Calculated properties

| Compound | Case | Functional | Remark | Relative energy ΔE (reference: AbBcA BaCcB stacking) [meV per unit cell] | Interlayer spacing d (between the facing atomic planes) [Å] |
|---|---|---|---|---|---|
| bilayer of α-In2Se3 (fourfold side up) on α-In2Se3 (fourfold side down) midway between AbBcA BaCcB and AbBcA CbAaC stacking | at -2% biaxial strain, sites lettered from the bottom, anions in capitals | rev-vdW-DF2 | not checked against measurements; a layer's own planes slip at some shifts, so it may keep its form only by symmetry; sensitive to the choice of valence shells | 20.85 | 3.119 |